Calculated properties

| formula | symmetry | case | functional | remark | orbital magnetoresistance with the field perpendicular to the current (three-axis average, field × mean free path = 100 T nm) [%] | orbital magnetoresistance with the field perpendicular to the current (three-axis average, field × mean free path = 1000 T nm) [%] | longitudinal orbital MR (three-axis average, field × mean free path = 100 T nm) [%] | longitudinal orbital MR (three-axis average, field × mean free path = 1000 T nm) [%] |
|---|---|---|---|---|---|---|---|---|
| La-Cu-Sn compound LaCu₂Sn₂ | No. 129 | relaxed using the r2SCAN functional | r2SCAN+SOC + Boltzmann transport with a constant mean free path | not checked against measurements | 4.0 | 71 | 2.0 | 28 |
| zirconium nickel phosphide ZrNi₄P₂ | No. 136 | relaxed using the r2SCAN functional | r2SCAN + Boltzmann transport with a constant mean free path | not checked against measurements | 1.8 | 44 | 0.65 | 13 |